With PBE+U, we obtain for Li3FeNi2O6 (C2/m) a ΔE_f of -1.66 eV/atom. Calculations on BeSiN2 (#187) with DFT (PBE) yield a ΔE_f of -0.23 eV/atom. Calculations on PbCa3O4 (#12) with PBE+D3(BJ) (remark: doubtful: it includes the strain energy of another functional's geometry) yield a ΔE_f of -2.54 eV/atom. Calculations on ThPt2Ge2 (#139) with r²SCAN+SOC (remark: doubtful: it includes the strain energy of another functional's geometry) yield a ΔE_f of -0.85 eV/atom. Calculations on ZrSi2O6 (#21) with DFT (PBEsol) yield a ΔE_f of -2.96 eV/atom. With PET-OMat-S (machine-learned potential), we obtain for a sheet of TaTe2 a ΔE_f of -0.33 eV/atom. Calculations on MoReS4 (#187) with vdW-DF (remark: doubtful: it includes the strain energy of another functional's geometry) yield a ΔE_f of -0.64 eV/atom. With PET-OMAD-S (machine-learned potential), we obtain for Hf3CN2 (P21/m) a ΔE_f of -1.70 eV/atom. With DFT (PBEsol), we obtain for AuCd (Pnma) a ΔE_f of -0.18 eV/atom. Experiment gives AuCd (phase not stated) a formation enthalpy of -9.28 kcal/mol (298.15 K). Calculations on In3GaSe4 (#65) with MACE-MPA-0 (machine-learned potential) yield a ΔE_f of -0.44 eV/atom. Calculations on SiO2 (#64) with DFT (PBE) (remark: doubtful: it includes the strain energy of another functional's geometry) yield a ΔE_f of -2.72 eV/atom. Experiment gives SiO2 (amorphous, vitreous) a formation enthalpy of -903.49 kJ/mol (298 K). Calculations on Cs2LiInCl6 (#123) with DFT (PBE) (remark: doubtful: it includes the strain energy of another functional's geometry) yield a ΔE_f of -1.63 eV/atom. Calculations on MgZn2O3 (#8) (Cm ordered phase, 44% dissimilar pairs) with MACE-MPA-0+D3(BJ) (machine-learned potential) yield a ΔE_f of -2.00 eV/atom. With DFT (PBEsol), we obtain for SiGe3 (#187) a ΔE_f of 0.02 eV/atom. With DFT (PBEsol), we obtain for MoMn (#166) (remark: not the ground state) a ΔE_f of 0.36 eV/atom. Calculations on SiPS3 (#7) with r²SCAN+rVV10 yield a ΔE_f of -0.26 eV/atom. With SevenNet-l3i5 (machine-learned potential), we obtain for Cu4Ga2O7 (P63/mmc) a ΔE_f of -0.92 eV/atom. With PET-OMAD-S (machine-learned potential), we obtain for InAlSb2 (P3m1) a ΔE_f of -0.08 eV/atom. Calculations on HfZrN2 (#123) with rev-vdW-DF2 yield a ΔE_f of -2.07 eV/atom. Calculations on Hf5Zr5Pt6 (#38) with DFT (PBEsol) yield a ΔE_f of -0.85 eV/atom. With DFT (PBE), we obtain for Co2NiAl6 (#164) (remark: doubtful: it includes the strain energy of another functional's geometry) a ΔE_f of -0.31 eV/atom. With PBE+U, we obtain for Bi2Fe4O9 (#14) a ΔE_f of -1.68 eV/atom. Calculations on Ba3Zr2O7 (I4/mmm) with r2SCAN meta-GGA (remark: doubtful: it includes the strain energy of another functional's geometry) yield a ΔE_f of -3.53 eV/atom. With r2SCAN meta-GGA, we obtain for MoSn2 (#181) (remark: doubtful: it includes the strain energy of another functional's geometry) a ΔE_f of 0.23 eV/atom.